| crystal | space group | system | method | remark | ²⁹Si isotropic hyperfine coupling constant [MHz] | anisotropic ²⁹Si hyperfine constant b (A∥ = a + 2b) [MHz] |
|---|---|---|---|---|---|---|
| diamond cubic silicon | - | selenium at a substitutional site next to indium at a substitutional site, charge 0, spin 1/2, about C3v symmetry, nucleus: Si with 4 Si at 2.35 to 2.36 Å, 5.82 Å from the atom with the most spin, mean of 6 alike | PBEsol on HSE06 geometries | probably depends on the cell's size; the isotropic part lacks core polarization | -20.2 | -0.45 |
| 4H-silicon carbide | P6_3mc, #186 | fluorine interstitial defect next to a substitutional vanadium impurity at the silicon site, 4H polytype, charge +1, spin 1/2, on the quasi-cubic site of Si, about C1 symmetry, nucleus: Si with 4 C at 1.82 to 1.97 Å and 1 V at 2.57 Å, 2.57 Å from the atom with the most spin | DFT-HSE06 | the isotropic part lacks core polarization | -17.3 | -0.53 |